DFT results

- silicon (Si), pair made of a substitutional boron impurity and a substitutional zinc impurity, charge 0, spin 1/2, about Cs symmetry, nucleus: Si with 3 Si at 2.33 to 2.36 Å and 1 Zn at 2.34 Å, 4.02 Å from the atom with the most spin: PBEsol on HSE06 geometries (remark: the ground state is unsure; probably depends on the cell's size) spin density integrated over the atom's Voronoi cell 0.008 electrons